Simulation summary

## YBC in Cmcm
r2SCAN+rVV10 results
enthalpy of formation: -0.57 eV atom⁻¹

## Sc<sub>2</sub>SbTe<sub>3</sub> in #12
r2SCAN+rVV10 results
enthalpy of formation: -1.17 eV atom⁻¹